Calculated properties

Crystal & Symmetry & System & Theory & Remark & Result \\
\hline
HfZrO$_{4}$ & Pc & La at the Hf position next to Ta at the Hf position, polar orthorhombic phase, Hf and Zr in alternate (001) planes, charge -1, spin 1/2, about C1 symmetry, nucleus: Ta with 7 O at 1.97 to 2.32 Å, part of the defect and with the most spin & DFT-HSE06 & transition-metal guests' couplings missed their lab check; the orbital term is left out, and may be large; the isotropic part lacks core polarization; in a test radical the isotropic part was over 25% off the all-electron value & dipolar hyperfine coupling constant of ¹⁸¹Ta (T in A∥ = a$_{iso}$ + 2T) -73.9 MHz \\
bare wurtzite ZnO(10-10) & - & ordered monolayer of the carboxylic acid C13H10O2 (R-COOH → RCOO* + H*, R = biphenyl-4-yl, H* on a surface anion) & optB88-vdW on rev-vdW-DF2 geometries & this kind of calculation missed its lab check & SAM packing density with the lowest energy per adsorbate (2.39 vs 2.98 vs 3.98) 2.98 molecules/nm² \\
AlAs & F-43m & interstitial Zn at the Al core of the 90° Shockley partial, Burgers vector 1/6⟨112⟩, line along ⟨110⟩, glide plane (111), core structure: glide set, with the double-period reconstruction, one defect per 16.1 Å of line & HSE06 on r2SCAN geometries & the same calculation in r2SCAN missed its lab check in Si & binding energy to the dislocation in charge state 0 (positive = attractive) 1.24 eV \\
Si in place of C close to the boundary between the SiO$_{2}$ film and the 4H-SiC(1-100) substrate & - & in 4H-SiC, d = 2.1 Å from interface 2, site CN = 4 (Si) & HISS & one site in one model; a metastable level in HSE06; includes a wider rearrangement of the stack; its depth differs with its charge; the same calculation in HSE06 missed its lab check & (+3/+2) charge transition level above the VBM of 4H-SiC 0.17 eV; (+2/+1) charge transition level above the VBM of 4H-SiC 1.41 eV \\
Si(111) with one F bonded to every outermost Si atom & - & etch step (*Si)3Si• + PF5(g) → (*Si)3SiF + PF4(g) (the dangling bond taking F from PF5), cell area 1.15 nm² & HSE06-D3(BJ)//r2SCAN+rVV10 with a ωB97M-V cluster correction & not checked against measurements; a structure isn't fully relaxed & E$_{ads}$ before reaction (negative = bound) -0.22 eV; reaction energy from the separated reactants to the separated products -0.09 eV; reaction energy from the separated reactants to the adsorbed products, before desorption -0.27 eV \\
reaction Ru(PhEt)(chd)(g) + 5/2 (CH3)3CNH2(g) → Ru(s) + 43/4 C2H4(g) + 5/2 HCN(g) & - & PhEt: ethylbenzene, chd: 1,3-cyclohexadiene & optB88-vdW//rev-vdW-DF2 & this method missed its lab check, putting depositions too far uphill & electronic contribution to the reaction energy 11.33 eV; thermodynamic driving force as ΔG of reaction at 200 °C, each gas at 1 bar 2.44 eV; thermodynamic driving force as ΔG of reaction at 300 °C, each gas at 1 bar 0.81 eV; thermodynamic driving force as ΔG of reaction at 400 °C, each gas at 1 bar -0.81 eV \\
a-GaZnO (Ga:Zn = 1:1) & - & O atom (bonded to 1 Ga and 3 Zn; 3.90 Å from the defect) at interstitial H (charge -1; as H on metal; nearest metals Ga at 1.6 Å, Zn at 2.2 Å, Ga at 2.5 Å, Zn at 2.9 Å and Zn at 3.0 Å) & HSE06 on r2SCAN geometries & such values missed their lab check; a learned potential made the glass; usually not the lowest form at this charge & ¹⁷O quadrupolar coupling constant C_Q 2.76 MHz \\
α-cristobalite SiO$_{2}$(101) surface with a single-silanol density of 4.9 nm⁻² & - & reaction O-Cu(dmap)* + H2 → O-CuH* + Hdmap (co-reactant's ligand exchange; following O-H* + Cu(dmap)2 → O-Cu(dmap)* + Hdmap; the grafted Cu is bonded to one O and one OH of the surface; dmap = 1-dimethylamino-2-propoxo), surface supercell of 1.63 nm² & RPBE//r2SCAN+rVV10 & not checked against measurements; the reference surface relaxed to a lower form & E$_{ads}$ before reaction (negative = bound) 0.03 eV; reaction energy from separated reactants to separated products 0.85 eV; reaction energy from separated reactants to adsorbed products, before desorption 0.53 eV; ΔE$_{des}$ of the gaseous product 0.32 eV \\
a-InGaO (In:Ga = 1:5) & - & O vacancy holding one H (charge 0; as H on metal; the missing O was bonded to 3 Ga; nearest metals Ga at 1.8 Å, Ga at 2.1 Å, Ga at 2.1 Å, In at 3.2 Å and Ga at 3.4 Å) & DFT-HSE06 & not checked against measurements; a learned potential made the glass; it may ionize in a larger cell & energy measured from the midpoint of the two neighbouring charge states' energies (never thermodynamically stable if positive) 0.84 eV \\
tetragonal InAlP$_{2}$ & P-4m2 & Rh at the In position, under the most favourable growth conditions for the dopant, Δμ_Rh = -1.3 eV and Δμ_In = -0.3 eV relative to the elemental phases & r2SCAN with HSE06 band edges & not checked against measurements & E$_{f}$(q = +2, E$_{F}$ = E$_{VBM}$) 1.82 eV; E$_{f}$(q = +1, E$_{F}$ = E$_{VBM}$) 1.99 eV; E$_{f}$(q = 0, E$_{F}$ = E$_{VBM}$) 2.68 eV; E$_{f}$(q = -1, E$_{F}$ = E$_{VBM}$) 3.95 eV; E$_{f}$(q = -2, E$_{F}$ = E$_{VBM}$) 5.83 eV; defect formation energy with E$_{F}$ halfway between the VBM and CBM 2.68 eV \\
4H-SiC & P6$_{3}$mc & H interstitial, 4H, q = +1 & r2SCAN + T-matrix & not checked against measurements; the defect's scattering is probably a little low; a charged defect's resonance can depend on the cell's size; rough, as an atom is too loosely held to be harmonic & ν$_{res}$, lowest resonant scattering frequency of phonons, sharp or broad, from phase shifts 4.1 THz \\
sapphire (Al$_{2}$O$_{3}$) & - & C at the Al position next to Ga at the Al position, charge +2, spin 1/2, about C1 symmetry, nucleus: O with 4 Al at 1.88 to 2.04 Å, 2.43 Å from the atom with the most spin & PBEsol on HSE06 geometries & - & isotropic hyperfine parameter a for ¹⁷O -15.9 MHz; anisotropic ¹⁷O hyperfine coupling constant b (A∥ = a + 2b) -31.6 MHz; ¹⁷O nuclear quadrupole coupling e²Qq/h -1.46 MHz; spin density integrated over the atom's Voronoi cell 0.195 electrons \\